Calculated properties

compound  space group  functional  remark  ΔEf [eV per atom]
LiPd  P-6m2  DFT-PBE  -  -0.43
MnNbGa2  Pmn21  DFT (r2SCAN)  not the ground state; doubtful: it includes the strain energy of another functional's geometry  -0.19
ZnSnO2  P4mm  DFT (LDA)  -  -1.38
FeGa2Te4  P-42m  MACE-MPA-0 (machine-learned potential)  -  -0.21
ZnSn3O4  P4mm  DFT (LDA)  doubtful: it includes the strain energy of another functional's geometry  -1.45
Nb6PtAl  Pm-3  MACE-MPA-0 (machine-learned potential)  -  -0.33
Mo6TlTe8  R-3  PET-OMat-S (machine-learned potential)  -  -0.24
Ni2SSe  P3m1  rSCAN  -  -0.31